First-principles data

r2SCAN+rVV10 gives a free-standing (001) slab of polar orthorhombic (Pca21) ZrO$_2$ with 8 cation layers (polar axis c, with 1 × (OH⁻ added on the positive face and H⁺ added on the negative face) per 27 Å² cell) (remark: not checked against measurements) a mean cation–anion bond length in cation layer 1 (numbered from the positively polarized face) of 2.094 Å, a mean cation–anion bond length in cation layer 2 (numbered from the positively polarized face) of 2.152 Å, a mean cation–anion bond length in cation layer 3 (numbered from the positively polarized face) of 2.150 Å, a mean cation–anion bond length in cation layer 4 (numbered from the positively polarized face) of 2.150 Å, a mean cation–anion bond length in cation layer 5 (numbered from the positively polarized face) of 2.149 Å and a mean cation–anion bond length in cation layer 6 (numbered from the positively polarized face) of 2.149 Å.